orthorhombic LaOH (No. 70), at 9 GPa by LDA → calculated lowest direct band-gap energy E_dir 1.836 eV
GaSe, sheet, on the lattice of GaTe by HSE06@PBE → calculated lowest direct band-gap energy E_dir 1.645 eV
zinc-blende ZnS (F-43m), +1.6% uniaxial strain along [001], other dimensions held by PW91 → calculated lowest direct band-gap energy E_dir 1.893 eV [experiment: unstrained ZnS (β, zincblende, F-43m): band gap 3.84 eV]
trigonal HfSnS4 (No. 164), +1.2% biaxial strain in the (0001) plane by PBE0 → calculated lowest direct band-gap energy E_dir 3.313 eV
SnSO4 (stannous sulfate), sheet, -0.5% biaxial strain in its plane by HSE06@PBE → calculated lowest direct band-gap energy E_dir 5.562 eV
NaCl (sodium chloride) by GW (G0W0 from PBE) → calculated lowest direct band-gap energy E_dir 8.117 eV [experiment: band gap 8.97 eV]
monoclinic ordered CdS0.8Se0.2 (No. 8), +1% biaxial strain in the (010) plane by GLLB-SC → calculated lowest direct band-gap energy E_dir 1.891 eV
Zn3SSe2 (P4/nmm) by LDA → calculated lowest direct band-gap energy E_dir 1.474 eV
tetragonal SnO2 (tin dioxide) (No. 137) by GW (G0W0 from PBE) → calculated lowest direct band-gap energy E_dir 2.117 eV [experiment: SnO2 (tetragonal, P42/mnm): band gap 3.6 eV]
trigonal Ga3PAs2 (No. 156), on the lattice of Al3PAs2 by HSE06 → calculated lowest direct band-gap energy E_dir 1.468 eV
trigonal ordered Cd0.25Hg0.25Zn0.5S (No. 156), +1% biaxial strain in the (0001) plane by PBE → calculated lowest direct band-gap energy E_dir 0.724 eV
cubic LaAlO3 (Pm-3m), +3% uniaxial strain along [110] by r2SCAN+D3(BJ) → calculated lowest direct band-gap energy E_dir 3.787 eV [experiment: unstrained LaAlO3 (perovskite, R-3c): band gap 5.6 eV]
α-bismuth(III) oxide (No. 14), -1.5% biaxial strain in the (010) plane by AM05 → calculated lowest direct band-gap energy E_dir 2.408 eV [experiment: unstrained Bi2O3 (β, tetragonal, P-421c): band gap 2.58 eV]
Cd2In3AlO8 (R-3m) by PBE → calculated lowest direct band-gap energy E_dir 1.248 eV
rhombohedral ordered NaCl0.5I0.5 (No. 166), on the lattice of Ag2ClI by PBE → calculated lowest direct band-gap energy E_dir 3.396 eV
3C-SiC (F-43m), +2% uniaxial strain along [001] by HSE06@PBE → calculated lowest direct band-gap energy E_dir 5.716 eV [experiment: unstrained SiC (3C, F-43m): smallest direct gap 5.8 eV (X5v-X1c critical point transition, assigned with band calculation, reflectivity)]
CuPt-ordered Ga0.5Al0.5As by GW (G0W0 from PBEsol) → calculated lowest direct band-gap energy E_dir 1.709 eV
monoclinic MgLa2TiO6 (No. 14), +3% uniaxial strain along [100] by LDA → calculated lowest direct band-gap energy E_dir 3.016 eV
cubic MgO (magnesium oxide) (No. 216) by PBE → calculated lowest direct band-gap energy E_dir 3.216 eV [experiment: MgO (Fm-3m): band gap 7.7 eV (approximate)]
BN (boron nitride), sheet by PBE → calculated lowest direct band-gap energy E_dir 4.661 eV
orthorhombic ZnGeN2 (Pna21), +1.5% biaxial strain in the (001) plane by PBE+D3+U → calculated lowest direct band-gap energy E_dir 2.094 eV [experiment: unstrained ZnGeN2 (Pna21): band gap 3.3 eV (approximate value)]
monoclinic InGa5Se4S2 (No. 8), +3.6% biaxial strain in the (100) plane, other dimensions held by PBE+D3 → calculated lowest direct band-gap energy E_dir 0.517 eV
rhombohedral ordered Ge0.75Si0.25O2 (No. 148), +2.4% biaxial strain in the (0001) plane by GW (G0W0 from PBEsol) → calculated lowest direct band-gap energy E_dir 2.627 eV
Ge5SiN8 (Pm), +1% uniaxial strain along [010] by HSE06@PBE → calculated lowest direct band-gap energy E_dir 3.974 eV